Task: estimate the r²SCAN + spin-orbit coupling + Boltzmann transport with a constant mean free path result for YNi3Ga2 (space group P6/mmm, no. 191) (r2SCAN-relaxed structure) (remark: the same calculation in r2SCAN missed its lab check; the mean Hall coefficient's sign depends on the scattering that is assumed; so anisotropic that a polycrystal's value can lie far from the mean).
Answer: ordinary RH at 295 K (H ∥ a, low-field limit, negative if electron-like) -2.21 ×10⁻¹⁰ m³/C, weak-field ordinary Hall constant at 295 K for a c-axis field (positive if hole-like) -4.26 ×10⁻¹⁰ m³/C and ordinary RH at 295 K (low-field limit, directional average, negative if electron-like) -2.89 ×10⁻¹⁰ m³/C

Q: What does a collision-limit estimate on r²SCAN-D4//PBE0-D3(BJ) give for the gas-phase reaction [Li(OtBu)]2 → 2 Li(OtBu) (remark: not checked against measurements)?
A: The maximum possible log10 k∞ at 200 °C, k∞ in s⁻¹ is -8.9, the maximum possible log10 k∞ at 300 °C, k∞ in s⁻¹ is -4.3 and the maximum possible log10 k∞ at 400 °C, k∞ in s⁻¹ is -1.1.

Q: What does rev-vdW-DF2 give for SiH2OC(CH3)(CHC(CH3)(O))(ads) → SiHOC(CH3)(CHC(CH3)(O))(ads) + H(ads) on Ni(111) (remark: not checked against measurements)?
A: The reaction energy at infinite separation of the adsorbed species is -0.41 eV.

Task: estimate the CCSD(T)//PBE0-D3(BJ) result for the gas-phase reaction RuO4 → RuO3 + O (remark: not checked against measurements).
Answer: reaction enthalpy at 298 K 370.9 kJ mol⁻¹